Simulation summary

PBEsol run on tetragonal La5AgIn4(110) surface (P4/mmm, #123), film 7.8 angstroms in thickness finished: E_vac − E_F = 3.12 eV